Relaxed structures from a DFT study of interstitial H at the Ga core of the Lomer edge dislocation in GaP (F-43m)

They can include metastable forms and reference structures, such as a clean host or a free molecule. Learned potentials proposed many of the starting structures, and made any amorphous part.

The defect in the dipole's cell (Ga280HP280, net moment 1 μB), relaxed in r2SCAN:
561
Lattice="19.1433 -19.3605 -1.9294 19.1434 19.3605 1.9258 0 0 15.4207" pbc="T T T"
Ga 19.163 -17.297 -0.002
P 17.37 -15.854 -0.002
P 21.181 -15.916 -0.002
Ga 19.662 -11.764 -0.002
Ga 23.494 -11.805 -0.003
Ga 15.91 -11.669 -0.002
Ga 12.146 -11.51 -0.001
P 25.492 -10.463 -0.003
P 21.598 -10.384 -0.002
P 10.207 -10.255 -0.001
P 14.077 -10.26 -0.001
P 17.821 -10.333 -0.002
Ga 8.292 -6.414 0
Ga 12.122 -6.414 -0.001
Ga 15.877 -6.307 -0.001
Ga 19.603 -6.22 -0.002
Ga 23.462 -6.207 -0.002
Ga 27.386 -6.137 -0.002
Ga 31.315 -6.138 -0.003
P 10.207 -5.162 -0.001
P 6.458 -5.021 -0.001
P 13.957 -5.021 -0.001
P 17.663 -4.84 -0.001
P 21.477 -4.827 -0.002
P 25.364 -4.773 -0.002
P 33.337 -4.773 -0.003
P 29.351 -4.679 -0.002
Ga 8.996 -1.181 -0.001
Ga 11.418 -1.181 -0.001
Ga 5.315 -0.785 0
Ga 15.099 -0.785 -0.001
Ga 1.458 -0.711 0
Ga 18.956 -0.711 -0.002
Ga 22.843 -0.667 -0.001
Ga 35.858 -0.666 -0.003
Ga 26.781 -0.581 -0.002
Ga 31.919 -0.58 -0.003
P 18.779 -18.644 1.925
Ga 17.589 -14.498 1.926
Ga 21.393 -14.548 1.924
P 23.404 -13.202 1.925
P 19.547 -13.128 1.925
P 15.836 -12.992 1.926
Ga 10.207 -8.966 1.927
Ga 14.071 -8.969 1.926
Ga 17.828 -8.995 1.926
Ga 21.607 -8.995 1.925
Ga 25.488 -9.031 1.925
P 8.271 -7.705 1.926
P 12.142 -7.705 1.925
P 15.948 -7.624 1.925
P 19.695 -7.59 1.925
P 23.537 -7.613 1.925
P 27.416 -7.575 1.925
Ga 10.207 -3.879 1.923
Ga 6.569 -3.711 1.925
Ga 13.846 -3.711 1.925
Ga 17.477 -3.482 1.925
Ga 21.299 -3.451 1.925
Ga 25.238 -3.372 1.926
Ga 33.463 -3.371 1.924
Ga 29.35 -3.24 1.925
P 8.45 -2.428 1.923
P 11.964 -2.429 1.923
P 4.91 -2.127 1.925
P 15.504 -2.127 1.924
P 19.293 -2.063 1.925
P 23.154 -2.032 1.926
P 35.547 -2.032 1.924
P 27.16 -1.927 1.925
P 31.54 -1.927 1.925
Ga 7.858 1.842 1.921
Ga 12.556 1.842 1.921
Ga 3.881 2.018 1.926
Ga 16.534 2.018 1.925
Ga 20.395 2.063 1.926
Ga 24.165 2.124 1.926
Ga 34.535 2.125 1.924
Ga 27.7 2.566 1.926
Ga 31.001 2.566 1.924
P 10.207 2.985 1.926
P 5.988 3.333 1.927
P 14.426 3.333 1.926
P 18.377 3.444 1.927
P 22.188 3.507 1.926
P 25.758 3.77 1.926
P 32.943 3.771 1.925
P 29.35 4.115 1.925
Ga 8.27 7.415 1.927
Ga 12.145 7.415 1.926
Ga 16.064 7.555 1.926
Ga 19.896 7.597 1.925
Ga 23.647 7.691 1.926
Ga 27.412 7.85 1.925
P 10.207 8.877 1.927
P 14.066 8.897 1.927
P 17.959 8.976 1.926
P 21.736 9.028 1.926
P 25.48 9.1 1.925
Ga 19.955 13.14 1.926
Ga 23.681 13.054 1.926
Ga 16.096 13.153 1.927
P 18.081 14.534 1.926
P 21.894 14.521 1.926
P 10.207 -5.167 3.848
P 13.959 -5.026 3.85
Ga 8.998 -1.161 3.826
Ga 11.417 -1.161 3.826
Ga 5.307 -0.788 3.85
Ga 15.107 -0.788 3.849
P 7.413 0.519 3.85
P 13.001 0.519 3.849
Ga 19.16 -17.298 3.853
P 17.369 -15.853 3.853
P 21.178 -15.914 3.852
Ga 19.662 -11.764 3.853
Ga 23.494 -11.806 3.853
Ga 15.911 -11.67 3.853
Ga 12.146 -11.511 3.854
P 25.492 -10.463 3.853
P 21.598 -10.384 3.853
P 10.207 -10.256 3.853
P 14.077 -10.262 3.853
P 17.821 -10.333 3.853
Ga 8.29 -6.42 3.853
Ga 12.124 -6.419 3.853
Ga 15.881 -6.311 3.853
Ga 19.605 -6.222 3.853
Ga 23.463 -6.208 3.853
Ga 27.387 -6.138 3.853
Ga 31.315 -6.138 3.852
P 6.455 -5.025 3.85
P 17.665 -4.841 3.851
P 21.478 -4.827 3.853
P 25.365 -4.773 3.853
P 33.336 -4.774 3.852
P 29.351 -4.679 3.853
Ga 1.455 -0.712 3.854
Ga 18.959 -0.712 3.853
Ga 22.844 -0.668 3.853
Ga 35.857 -0.667 3.852
Ga 26.781 -0.581 3.853
Ga 31.919 -0.58 3.852
P 3.51 0.67 3.854
P 16.903 0.671 3.853
P 20.778 0.717 3.854
P 24.656 0.798 3.853
P 34.045 0.799 3.852
P 28.232 1.29 3.854
P 30.469 1.29 3.852
Ga 10.207 4.455 3.851
Ga 6.15 4.72 3.852
Ga 14.264 4.72 3.851
Ga 18.164 4.812 3.853
Ga 21.968 4.862 3.853
Ga 25.658 5.09 3.853
Ga 33.042 5.09 3.852
Ga 29.35 5.359 3.852
P 8.248 5.967 3.855
P 12.166 5.967 3.854
P 16.153 6.159 3.854
P 20.011 6.232 3.853
P 23.721 6.368 3.853
P 27.418 6.57 3.852
P 31.282 6.57 3.852
Ga 10.207 10.324 3.854
Ga 14.07 10.33 3.854
Ga 17.951 10.365 3.853
Ga 21.729 10.366 3.853
Ga 25.486 10.391 3.853
P 16.02 11.748 3.854
P 23.609 11.737 3.852
P 12.142 11.785 3.854
P 19.862 11.771 3.853
Ga 18.259 15.91 3.854
Ga 22.08 15.878 3.853
P 20.265 17.298 3.853
P 8.456 -2.458 5.734
P 11.957 -2.459 5.735
P 18.769 -18.642 5.781
Ga 17.59 -14.499 5.781
Ga 21.394 -14.549 5.781
P 23.405 -13.202 5.78
P 19.547 -13.129 5.781
P 15.836 -12.992 5.781
Ga 10.207 -8.97 5.782
Ga 14.073 -8.973 5.781
Ga 17.829 -8.996 5.781
Ga 21.607 -8.995 5.781
Ga 25.488 -9.031 5.78
P 8.27 -7.709 5.779
P 12.143 -7.709 5.779
P 15.949 -7.625 5.781
P 19.695 -7.59 5.781
P 23.537 -7.613 5.781
P 27.416 -7.575 5.78
Ga 10.207 -3.919 5.789
Ga 6.55 -3.728 5.779
Ga 13.864 -3.728 5.778
Ga 17.484 -3.488 5.779
Ga 21.301 -3.452 5.78
Ga 25.239 -3.372 5.781
Ga 33.462 -3.372 5.779
Ga 29.351 -3.24 5.78
P 4.904 -2.13 5.778
P 15.51 -2.13 5.777
P 19.296 -2.064 5.78
P 23.156 -2.033 5.781
P 35.545 -2.032 5.779
P 27.161 -1.927 5.78
P 31.54 -1.927 5.78
Ga 7.853 1.844 5.765
Ga 12.561 1.844 5.764
Ga 3.875 2.019 5.779
Ga 16.539 2.019 5.777
Ga 20.398 2.062 5.781
Ga 24.167 2.124 5.781
Ga 34.534 2.125 5.78
Ga 27.7 2.566 5.781
Ga 31.001 2.566 5.779
P 10.208 2.983 5.783
P 5.986 3.336 5.781
P 14.428 3.336 5.781
P 18.38 3.446 5.781
P 22.189 3.508 5.781
P 25.758 3.771 5.78
P 32.942 3.771 5.78
P 29.35 4.115 5.78
Ga 8.27 7.416 5.782
Ga 12.145 7.416 5.781
Ga 16.064 7.554 5.782
Ga 19.896 7.596 5.781
Ga 23.647 7.69 5.78
Ga 27.411 7.849 5.78
P 10.207 8.877 5.782
P 14.066 8.897 5.782
P 17.959 8.976 5.781
P 21.736 9.028 5.781
P 25.48 9.099 5.779
Ga 23.677 13.049 5.78
Ga 19.953 13.139 5.78
Ga 16.095 13.153 5.782
P 18.08 14.534 5.781
P 21.892 14.519 5.779
Ga 19.16 -17.298 7.709
P 17.369 -15.853 7.709
P 21.178 -15.914 7.709
Ga 19.662 -11.764 7.709
Ga 23.494 -11.806 7.708
Ga 15.911 -11.671 7.709
Ga 12.146 -11.511 7.709
P 25.492 -10.463 7.708
P 21.598 -10.384 7.708
P 10.207 -10.256 7.71
P 14.077 -10.261 7.709
P 17.822 -10.334 7.709
Ga 8.283 -6.431 7.71
Ga 12.131 -6.431 7.709
Ga 15.883 -6.312 7.709
Ga 19.605 -6.222 7.709
Ga 23.463 -6.208 7.708
Ga 27.387 -6.138 7.708
Ga 31.315 -6.138 7.708
P 10.207 -5.186 7.71
P 6.456 -5.027 7.71
P 13.958 -5.027 7.709
P 17.666 -4.841 7.709
P 21.478 -4.827 7.708
P 25.365 -4.773 7.709
P 33.336 -4.774 7.707
P 29.351 -4.679 7.708
Ga 8.674 -1.301 7.709
Ga 11.742 -1.301 7.71
Ga 5.247 -0.794 7.71
Ga 15.168 -0.793 7.709
Ga 1.438 -0.714 7.711
Ga 18.976 -0.714 7.709
Ga 22.85 -0.668 7.709
Ga 35.852 -0.667 7.707
H 10.208 -0.6 7.71
Ga 26.783 -0.581 7.708
Ga 31.917 -0.58 7.708
P 7.341 0.555 7.71
P 13.073 0.555 7.709
P 3.48 0.681 7.711
P 16.935 0.682 7.709
P 20.789 0.718 7.709
P 24.66 0.799 7.708
P 34.042 0.799 7.707
P 28.232 1.29 7.709
P 30.469 1.29 7.707
Ga 10.207 4.457 7.71
Ga 6.152 4.72 7.71
Ga 14.263 4.72 7.709
Ga 18.164 4.811 7.709
Ga 21.968 4.862 7.709
Ga 25.658 5.09 7.708
Ga 33.042 5.09 7.707
Ga 29.35 5.359 7.708
P 8.248 5.968 7.71
P 12.166 5.968 7.71
P 16.153 6.158 7.71
P 20.01 6.232 7.709
P 23.721 6.368 7.708
P 27.418 6.57 7.708
P 31.282 6.57 7.707
Ga 10.207 10.324 7.71
Ga 14.07 10.33 7.71
Ga 17.951 10.365 7.709
Ga 21.728 10.365 7.709
Ga 25.484 10.388 7.707
P 16.02 11.748 7.709
P 23.608 11.736 7.708
P 12.142 11.785 7.71
P 19.862 11.771 7.708
Ga 18.256 15.909 7.709
Ga 22.073 15.873 7.707
P 20.262 17.297 7.707
P 18.779 -18.643 9.636
Ga 17.589 -14.498 9.637
Ga 21.393 -14.548 9.637
P 23.404 -13.201 9.636
P 19.547 -13.128 9.637
P 15.836 -12.992 9.637
Ga 10.207 -8.97 9.638
Ga 14.073 -8.973 9.638
Ga 17.829 -8.996 9.637
Ga 21.607 -8.995 9.636
Ga 25.488 -9.031 9.636
P 8.27 -7.709 9.64
P 12.143 -7.709 9.64
P 15.949 -7.625 9.637
P 19.695 -7.59 9.637
P 23.537 -7.613 9.636
P 27.416 -7.575 9.636
Ga 10.207 -3.919 9.63
Ga 6.55 -3.728 9.641
Ga 13.864 -3.728 9.64
Ga 17.484 -3.488 9.639
Ga 21.301 -3.452 9.637
Ga 25.239 -3.372 9.636
Ga 33.462 -3.372 9.635
Ga 29.35 -3.24 9.636
P 4.904 -2.13 9.643
P 15.51 -2.13 9.642
P 19.296 -2.064 9.638
P 23.156 -2.032 9.637
P 35.545 -2.032 9.635
P 27.161 -1.927 9.636
P 31.54 -1.927 9.635
Ga 3.875 2.019 9.643
Ga 16.539 2.019 9.641
Ga 20.398 2.062 9.637
Ga 24.167 2.124 9.636
Ga 34.534 2.125 9.635
Ga 27.7 2.566 9.636
Ga 31.001 2.566 9.635
P 10.207 2.983 9.637
P 5.986 3.336 9.639
P 14.429 3.336 9.638
P 18.38 3.446 9.638
P 22.189 3.508 9.637
P 25.758 3.771 9.636
P 32.942 3.771 9.635
P 29.35 4.115 9.635
Ga 8.27 7.416 9.638
Ga 12.145 7.416 9.638
Ga 16.064 7.554 9.637
Ga 19.895 7.596 9.636
Ga 23.646 7.69 9.636
Ga 27.411 7.849 9.636
P 10.207 8.877 9.637
P 14.066 8.897 9.637
P 17.959 8.976 9.637
P 21.736 9.027 9.636
P 25.48 9.099 9.636
Ga 23.675 13.048 9.636
Ga 19.952 13.138 9.637
Ga 16.095 13.153 9.637
P 18.079 14.534 9.637
P 21.892 14.519 9.636
P 8.456 -2.458 9.684
P 11.957 -2.459 9.685
Ga 7.853 1.844 9.655
Ga 12.562 1.844 9.655
Ga 19.163 -17.297 11.564
P 17.37 -15.853 11.564
P 21.181 -15.916 11.563
Ga 19.662 -11.764 11.565
Ga 23.494 -11.805 11.564
Ga 15.911 -11.67 11.565
Ga 12.146 -11.511 11.565
P 25.492 -10.463 11.563
P 21.598 -10.384 11.564
P 10.207 -10.256 11.566
P 14.077 -10.262 11.566
P 17.821 -10.333 11.565
Ga 8.29 -6.42 11.566
Ga 12.124 -6.419 11.566
Ga 15.881 -6.311 11.565
Ga 19.605 -6.222 11.565
Ga 23.463 -6.208 11.564
Ga 27.387 -6.138 11.563
Ga 31.315 -6.138 11.563
P 10.207 -5.167 11.572
P 6.455 -5.025 11.57
P 13.959 -5.026 11.569
P 17.665 -4.841 11.566
P 21.478 -4.827 11.564
P 25.365 -4.773 11.564
P 33.336 -4.774 11.563
P 29.351 -4.679 11.563
Ga 8.998 -1.161 11.592
Ga 11.416 -1.161 11.593
Ga 5.307 -0.788 11.571
Ga 15.107 -0.788 11.57
Ga 1.455 -0.712 11.567
Ga 18.959 -0.712 11.565
Ga 22.844 -0.668 11.564
Ga 35.857 -0.667 11.562
Ga 26.781 -0.581 11.563
Ga 31.919 -0.58 11.563
P 7.413 0.519 11.57
P 13.001 0.519 11.57
P 3.51 0.67 11.567
P 16.904 0.671 11.565
P 20.778 0.717 11.565
P 24.656 0.798 11.564
P 34.045 0.799 11.563
P 28.232 1.29 11.564
P 30.469 1.29 11.562
Ga 10.207 4.456 11.569
Ga 6.15 4.72 11.568
Ga 14.264 4.72 11.567
Ga 18.164 4.812 11.566
Ga 21.968 4.862 11.564
Ga 25.658 5.09 11.564
Ga 33.043 5.09 11.563
Ga 29.35 5.359 11.563
P 8.248 5.967 11.565
P 12.166 5.967 11.565
P 16.153 6.159 11.565
P 20.011 6.232 11.565
P 23.721 6.369 11.564
P 27.418 6.57 11.564
P 31.282 6.57 11.563
Ga 10.207 10.323 11.565
Ga 14.07 10.33 11.565
Ga 17.951 10.365 11.564
Ga 21.728 10.365 11.564
Ga 25.484 10.388 11.565
P 16.02 11.748 11.565
P 23.608 11.736 11.564
P 12.142 11.785 11.565
P 19.862 11.771 11.564
Ga 18.256 15.909 11.565
Ga 22.073 15.873 11.566
P 20.262 17.297 11.565
P 18.781 -18.644 13.491
Ga 17.59 -14.499 13.492
Ga 21.395 -14.55 13.491
P 23.405 -13.202 13.491
P 19.547 -13.129 13.492
P 15.836 -12.992 13.492
Ga 10.207 -8.966 13.493
Ga 14.071 -8.969 13.492
Ga 17.828 -8.994 13.492
Ga 21.607 -8.995 13.492
Ga 25.488 -9.031 13.491
P 8.271 -7.705 13.494
P 12.142 -7.705 13.494
P 15.948 -7.623 13.493
P 19.695 -7.59 13.492
P 23.537 -7.613 13.491
P 27.416 -7.575 13.491
Ga 10.207 -3.879 13.496
Ga 6.569 -3.711 13.495
Ga 13.846 -3.711 13.494
Ga 17.477 -3.482 13.493
Ga 21.299 -3.451 13.491
Ga 25.238 -3.372 13.491
Ga 33.463 -3.371 13.49
Ga 29.351 -3.24 13.491
P 8.45 -2.428 13.496
P 11.964 -2.429 13.496
P 4.91 -2.127 13.495
P 15.504 -2.127 13.494
P 19.293 -2.063 13.492
P 23.154 -2.032 13.492
P 35.547 -2.032 13.49
P 27.16 -1.927 13.491
P 31.54 -1.927 13.491
Ga 7.858 1.842 13.498
Ga 12.557 1.842 13.498
Ga 3.881 2.018 13.495
Ga 16.534 2.018 13.493
Ga 20.395 2.063 13.492
Ga 24.165 2.124 13.491
Ga 34.535 2.125 13.49
Ga 27.7 2.566 13.492
Ga 31.001 2.566 13.49
P 10.207 2.985 13.493
P 5.988 3.333 13.493
P 14.426 3.333 13.492
P 18.377 3.444 13.492
P 22.188 3.507 13.492
P 25.758 3.77 13.491
P 32.943 3.771 13.49
P 29.35 4.115 13.491
Ga 8.27 7.415 13.493
Ga 12.145 7.415 13.493
Ga 16.064 7.555 13.493
Ga 19.896 7.597 13.492
Ga 23.647 7.69 13.492
Ga 27.411 7.85 13.491
P 10.207 8.877 13.492
P 14.066 8.897 13.493
P 17.959 8.977 13.492
P 21.736 9.028 13.492
P 25.48 9.099 13.493
Ga 23.677 13.05 13.492
Ga 19.953 13.139 13.492
Ga 16.095 13.153 13.493
P 18.08 14.534 13.493
P 21.892 14.519 13.494
P 7.422 0.517 15.42
P 12.992 0.517 15.42
P 3.514 0.67 15.421
P 16.9 0.67 15.419
P 20.777 0.716 15.419
P 24.655 0.798 15.419
P 34.046 0.798 15.418
P 28.232 1.29 15.419
P 30.469 1.29 15.417
Ga 10.207 4.456 15.42
Ga 6.151 4.718 15.42
Ga 14.264 4.718 15.42
Ga 18.163 4.811 15.42
Ga 21.967 4.861 15.419
Ga 25.658 5.09 15.419
Ga 33.043 5.09 15.418
Ga 29.35 5.359 15.418
P 8.248 5.968 15.42
P 12.167 5.968 15.42
P 16.152 6.158 15.42
P 20.01 6.231 15.419
P 23.721 6.368 15.419
P 27.418 6.57 15.419
P 31.282 6.57 15.418
Ga 10.207 10.323 15.42
Ga 14.07 10.33 15.42
Ga 17.951 10.366 15.42
Ga 21.729 10.367 15.419
Ga 25.486 10.391 15.419
P 16.02 11.748 15.42
P 23.609 11.737 15.42
P 12.142 11.785 15.42
P 19.862 11.771 15.42
Ga 18.259 15.91 15.42
Ga 22.08 15.878 15.42
P 20.265 17.298 15.42
